Crystal, Space group, Method, Net magnetic moment [μB per atom]
CsNaTl2Be2F8, "P-3m1, trigonal", DFT-HSE06, 0.00